First-principles data

Within r2SCAN+D3(BJ)-ATM, KBSi2O6 (P212121, #19) is found to have a me* of 0.52 m₀. theta-aluminum(III) oxide (C2/m, #12) (under uniaxial strain of +1.6% in the [010] direction) was studied in BLYP+D3(BJ), where its me* equals 0.40 m₀. Within PBEsol, a sheet of RbNbCl6 is found to have a me* of 1.13 m₀. cubic RbPbBr3 (Pm-3m) (at 4 GPa) was studied in SCAN, where its me* equals 0.16 m₀. Mg2SnGeO6 (R3, #146) (under uniaxial strain of +2% in the [11-20] direction) was studied in revPBE+D3, where its me* equals 0.30 m₀. Within r2SCAN+rVV10, GeSSe (P3m1, #156) is found to have a me* of 0.32 m₀. A freestanding sheet of platinum(IV) selenide (uniaxial strain of +0.5% in the sheet plane, transverse to the shortest primitive vector) was studied in GFN1-xTB (tight binding) (remark: doubtful), where its me* equals 0.44 m₀. Within r2SCAN+D3(BJ), bismuth selenide iodide (Pnma, #62) is found to have a me* of 0.31 m₀. Within PBEsol, GeSi3O8 (Immm, #71) (+3% equibiaxial strain in (010)) is found to have a me* of 0.37 m₀. lutetium yttrium aluminum oxide (LuYAl2O6) (Imm2, #44) was studied in r2SCAN+D3(BJ), where its me* equals 0.79 m₀. bismuth disulfide (C2/m, #12) (under uniaxial strain of +0.8% in the [100] direction) was studied in SCAN, where its me* equals 0.37 m₀. Within PBE, Ga4AlPAs4 (Cm, #8) (ε_biax = +2.25% in the (001) plane, all other strains zero) is found to have a me* of 0.05 m₀. Ga5P4As (I-4m2, #119) was studied in WC (remark: doubtful), where its me* equals 0.15 m₀. Within GLLB-SC, scandium copper indium oxide (ScCu2InO4) (C2/m, #12) (under uniaxial strain of +0.75% in the [001] direction) is found to have a me* of 0.52 m₀. Within PBE, K2Zn3P2Cl2 (Ima2, #46) is found to have a me* of 0.33 m₀. Within PBEsol, GaAlInB5N8 (Pm) is found to have a me* of 0.76 m₀. Within r2SCAN, cadmium zinc oxide (CdZn3O4) (Amm2, #38) (constrained to the MgZn3O4 lattice) is found to have a me* of 0.17 m₀. Within PBE, Li2CO3 (P63/mmc) is found to have a me* of 0.87 m₀. Within PBEsol, scandium gallium nitride (ScGaN2) (R-3m, #166) (under uniaxial strain of -3% in the [11-20] direction) is found to have a me* of 0.47 m₀. Within PBEsol, Zn4SnSiO8 (I-4, #82) (constrained to the Zn4GeSiO8 lattice) is found to have a me* of 0.26 m₀. Within rev-vdW-DF2, a freestanding sheet of tungsten(IV) sulfide is found to have a me* of 0.31 m₀. Within PBE+D3(BJ), indium aluminum oxide (InAlO3) (R32, #155) (+0.5% equibiaxial strain in (0001)) is found to have a me* of 0.26 m₀. Hf2SSe3 (P3m1) was studied in PBE+D3(BJ) (remark: doubtful: the gap is so narrow that the bands may be inverted), where its me* equals 0.42 m₀. Within PBEsol, Ba3ZrTi2O9 (Cmm2) (+1.6% biaxial strain in the (100) plane) is found to have a me* of 0.64 m₀. PbMg2SeTe2 (Imm2, #44) (under uniaxial strain of +1% in the [010] direction) was studied in r2SCAN, where its me* equals 0.56 m₀. Within PBE+D3(BJ), Al4TeSe2S (P3m1, #156) is found to have a me* of 0.45 m₀. Within PBE+U, Ge3SnTi2O9 (P4/mmm, #123) is found to have a me* of 0.30 m₀. Within LDA+U, KLiH2Te2 (Pm, #6) is found to have a me* of 0.45 m₀. mercury zinc sulfide (HgZnS2) (P3m1, #156) was studied in PBE, where its me* equals 0.07 m₀. magnesium germanium nitride (P21/c, #14) (ε_biax = +2% in the (010) plane, all other strains zero) was studied in PBEsol, where its me* equals 0.23 m₀. Ge2SiN4 (I-42d, #122) (+2% equibiaxial strain in (001)) was studied in LDA, where its me* equals 0.33 m₀. AgGaSiO4 (I212121, #24) (at a pressure of 3 GPa) was studied in PBEsol, where its me* equals 0.36 m₀.